Computed values

compound  symmetry  system  functional  result
manganese mononitride (MnN)  I4/mmm  -  r²SCAN  magnetic moment 0.00 μB per atom
Y6RuTe2 (yttrium ruthenium telluride)  P-62m  -  r²SCAN+rVV10  volume 26.6 Å³ per atom
ZnK2GeO4  Pca21  -  r²SCAN  computed band gap 3.63 eV
SrCdB2O5  C2/c  -  HSE06  computed least direct gap 5.11 eV
Si2AsH4  Fddd  -  DD-RSH-CAM with spin-orbit coupling  computed band gap 7.18 eV
Li3BiZn2O6 (lithium bismuth zinc oxide)  C2/m  -  r²SCAN+rVV10  bulk modulus 112 GPa
Ti2CoAl3 intermetallic  P4/mmm  (102) slab  r²SCAN  work function 4.32 eV
HfSc2Ge4Se9 (011) surface  P-1  -  r²SCAN+rVV10  ionization energy 5.15 eV
InCd3CaLiO6  C2  -  r²SCAN  magnetic moment 0.00 μB per atom
Mo2GeN  P-6m2  -  r²SCAN  density 9.09 g/cm³; cohesive energy 5.13 eV/atom; states at Fermi level 0.696 per eV per atom
CuSr2SiI  P63/mmc  -  HSE06  computed least direct gap 0.70 eV
RbMgAlS3  C2221  -  HSE06  computed least direct gap 4.44 eV
Cu3O2  R-3m  -  r²SCAN  shear modulus 12 GPa; Young's modulus 35 GPa
Y2CdGa3Ge (yttrium cadmium gallium germanide)  Cmcm  (010) slab  r²SCAN  surface energy 0.73 J/m²
ScTiO3 (scandium titanium oxide)  Pnma  -  HSE06  computed least direct gap 2.16 eV
Mg3RuS4O16  C2/m  -  HSE06  volume 11.2 Å³ per atom